formula & method & remark & VBM of MgSiAs$_{2}$ relative to MgGeP$_{2}$ [eV] & CBM of MgSiAs$_{2}$ relative to MgGeP$_{2}$ [eV] \\
\hline
I$\bar{4}$2d MgSiAs$_{2}$(110)/I$\bar{4}$2d MgGeP$_{2}$(110) stack & r2SCAN+rVV10 with HSE06 band edges & not checked against measurements & 0.38 & 0.05 \\